Simulation summary

crystal & case & functional & remark & passivation reaction energy (negative if exothermic) exchanging atoms with N2 molecules and H2 molecules (Fermi level at mid-gap of Si0.5Ge0.5) [eV] & passivation reaction energy (negative if exothermic) from NH3, releasing 1/2 H2 (Fermi level at mid-gap of Si0.5Ge0.5) [eV] \\
\hline
a Si dangling bond (backed by one Ge, one O and one Si) with added NH2 near the interface of HfO2/SiO2 on Si0.5Ge0.5(001) strained to Si & 0.6 Å into the Si0.5Ge0.5 from interface 1, the upper (001) face of Si0.5Ge0.5 against SiO2 & HSE06 & one site in one model; the site was built around H, so may be tight; a lower structure may be missing; not checked against measurements & -2.40 & -1.29 \\